Calculated properties

Q: What does HSE06 hybrid DFT give for a Mo-for-Al substitution (MoAl) in α-aluminum(III) oxide (charge 0, spin 3/2, about C3 symmetry, nucleus: Al with 6 O at 1.82 to 1.99 Å, 3.27 Å from the atom with the most spin, mean of 3 alike)?
A: The net spin within the atom's Voronoi cell is 0.004 electrons, the PAW-sphere s spin population of the atom is 0.002 electrons, the atomic p spin population ρp (PAW sphere) is 0.002 electrons and the d-projected spin magnetization within the atom's PAW sphere is 0.001 electrons.

Task: estimate the PBEsol on HSE06 geometries result for a Pt–Li defect pair (Pt_{Si}–Liᵢ) in diamond cubic elemental silicon (charge 0, spin 1/2, about C1 symmetry, nucleus: Li with 9 Si at 2.44 to 2.76 Å and 1 Pt at 2.50 Å, part of the defect, 2.5 Å from the atom with the most spin) (remark: the ground state is unsure).
Answer: a_iso(⁷Li) -0.21 MHz, axial component b of the ⁷Li hyperfine tensor (A∥ = A_iso + 2b) -0.41 MHz, ⁷Li quadrupolar coupling constant CQ 0.17 MHz and net spin within the atom's Voronoi cell 0.014 electrons

Task: estimate the r2SCAN+rVV10 on rescaled rev-vdW-DF2 geometries result for outward migration of atomic boron at the aluminum-terminated (100) surface of NiAl (θ_B = 1.5 nm⁻², IS: lowest subsurface minimum at depth ≤ 2.15 Å, FS: lowest on-surface minimum) (remark: not checked against measurements; a host atom moved far off its site; metastable, as a structure with a displaced host atom lies lower; the saddle leads to a state with a displaced host atom).
Answer: overall activation barrier Ea (not ZPE-corrected) 0.41 eV

Task: estimate the RPBE//rev-vdW-DF2 result for Si₃H₈ on Co/Si-terminated CoSi(100) with 8.5 preadsorbed Cl atoms/nm² (slab cell with a surface area of 1.17 nm²) (remark: the same calculation in rev-vdW-DF2 missed its lab check on clean surfaces; the surface itself rearranges; it may split as it lands).
Answer: E_ads (negative if bound) 0.23 eV